Simulation summary

clean Ru(0001) vs. a-Si<sub>3</sub>N<sub>4</sub>, σ(NH<sub>2</sub>) = 4.3 nm⁻², σ(NH) = 4.3 nm⁻², initial uptake of tricarbonyl(trimethylenemethane)ruthenium after the inhibitor bis(dimethylamino)dimethylsilane (100 Pa; a full layer wherever it stays), precursor at 10 Pa by transition-state theory on optB88-vdW//r²SCAN+rVV10 (no better than guessing on published processes) (remark: r2SCAN+rVV10 missed its lab check on sticking probabilities; first steps on ideal surfaces, not a film's selectivity; one patch of a glass that a learned potential made; the limits are for a further step that takes 1 s or no time; the slab has a lower form; this approach missed its lab check on selectivity; uptake on Ru(0001) may be too high) => lower limit of log_10[R<sub>uptake</sub>(Ru(0001))/R<sub>uptake</sub>(Si<sub>3</sub>N<sub>4</sub>)] at 150 °C -5.0, lower limit of log_10[R<sub>uptake</sub>(Ru(0001))/R<sub>uptake</sub>(Si<sub>3</sub>N<sub>4</sub>)] at 250 °C -4.2, lower limit of log_10[R<sub>uptake</sub>(Ru(0001))/R<sub>uptake</sub>(Si<sub>3</sub>N<sub>4</sub>)] at 350 °C -3.6, upper bound of log_10(r_Ru(0001)/r_Si<sub>3</sub>N<sub>4</sub>), r = uptake rate, at 150 °C -0.1, upper bound of log_10(r_Ru(0001)/r_Si<sub>3</sub>N<sub>4</sub>), r = uptake rate, at 250 °C 1.2, upper bound of log_10(r_Ru(0001)/r_Si<sub>3</sub>N<sub>4</sub>), r = uptake rate, at 350 °C 0.8